Calculated properties

1. W$_{3}$SeS$_{4}$Te [Cm]: MS0 (remark: doubtful: it includes the strain energy of another functional's geometry) formation energy per atom -0.59 eV per atom
2. perovskite GdMnO$_{3}$: DFT (PBEsol) (remark: not the ground state) formation energy per atom -2.67 eV per atom
3. Pt$_{10}$LiPdAg$_{4}$ [Cmmm]: PET-OMat-S (machine-learned potential) formation energy per atom -0.10 eV per atom
4. FeNiTe [P-3m1], sheet, 1 layer: r2SCAN+rVV10 (remark: doubtful) formation energy per atom -0.07 eV per atom